When bis(cyclopentadienyl)dimethylhafnium adsorbed on bare molybdenum(110) (1.12 nm² periodic slab model) is calculated with transition-state theory on r²SCAN+rVV10 (remark: the adsorbed molecule has a nearly broken bond), the Arrhenius activation energy of molecular desorption (250 °C) is 2.29 eV, the log10 of the prefactor of molecular desorption in s⁻¹ (250 °C) is 19.7, the log10 of the rate constant of molecular desorption in s⁻¹ (150 °C) is -7.6, the log10 of the rate constant of molecular desorption in s⁻¹ (250 °C) is -2.4, the log10 of the rate constant of molecular desorption in s⁻¹ (350 °C) is 1.2 and the log10 of the rate constant of molecular desorption in s⁻¹ (450 °C) is 3.7. We ran transition-state theory on optB88-vdW//r²SCAN+rVV10 on bis(ethylcyclopentadienyl)ruthenium adsorbed on a full inhibitor layer of (dimethylamino)trimethylsilane (bound by SiMe3(NMe2) → SiC3H9* + C2H6N*; 1.2 per nm²), less one molecule per cell, on W(110) surface covered by half a monolayer of oxygen on triply coordinated sites in a (2×1) pattern (1.70 nm² periodic slab model) (remark: not checked against measurements; with estimated vibrations) and found that its Arrhenius activation energy of molecular desorption (250 °C) is 1.21 eV, its log10 of the rate constant of molecular desorption in s⁻¹ (150 °C) is 3.8, its log10 of the rate constant of molecular desorption in s⁻¹ (250 °C) is 6.5 and its log10 of the rate constant of molecular desorption in s⁻¹ (350 °C) is 8.4.